gaseous MgCp2(OH2), name: aquabis(cyclopentadienyl)magnesium
functional: B2GP-PLYP-D3(BJ)//ωB97X-D3(BJ)
remark: not checked against measurements
IE_v: 7.51 eV
IP_ad: 7.25 eV

gaseous NbCl4(NCO), name: tetrachloro(isocyanato)niobium
functional: CCSD(T)//ωB97X-D3(BJ)
remark: not checked against measurements
IE_v: 11.01 eV
IP_ad: 10.09 eV
vertical electron affinity: 2.82 eV
adiabatic electron affinity: 3.20 eV
vertical photodetachment energy of the anion: 3.44 eV